r²SCAN run on PdPtAl (space group Pnma, no. 62) finished: total magnetic moment per atom = 0.00 μ_B/atom
r²SCAN run on Hf9Re4Be (space group P63/mmc) finished: total magnetic moment per atom = 0.00 μ_B/atom
PBE run on Cs2KAs (space group P4/mmm, no. 123) finished: enthalpy of formation = -0.18 eV per atom
r²SCAN run on Ag2IrO2(AsO4) (space group P-1, no. 2) finished: total magnetic moment per atom = 0.00 μ_B/atom
r²SCAN+D4 run on GeH4 (space group Imm2) finished: calculated density = 2.21 g/cc, decomposition energy ΔEd (compound minus competing phases) = 226 meV per atom
r²SCAN run on Lu2MgZr4O12 (space group P1, no. 1) finished: calculated density = 6.68 g/cc, E_coh = 7.20 eV per atom
PBE run on CuNi2S4 (space group Fd-3m, no. 227) finished: atomic volume = 15.8 Å³ per atom
r²SCAN run on Cr3O5 (space group C2/c, no. 15) finished: maximum magnetic moment on an individual atom = 2.18 μB, magnetic polarization J = 0.00 T, abs(P(EF)) = 0.0 %, energy of the lowest non-ferromagnetic order relative to the ferromagnetic state = -29 meV per magnetic atom